PW91 gives MnFe2Pd4Ni5 in Pmm2 (under biaxial strain of +2% in the (001) plane) a D(E) averaged from about 0.4 eV below to about 0.4 eV above E_F of 0.828 states/eV per atom, an electron spin polarization in an energy window around E_F of -45.61 % and a largest local spin magnetic moment μ_spin of 3.532 μ_B.
GGA-PBEsol gives TiSiC2 in P3m1 (lattice parameters set to TaSiC2 values) a D(E) averaged from about 0.4 eV below to about 0.4 eV above E_F of 0.464 states/eV per atom.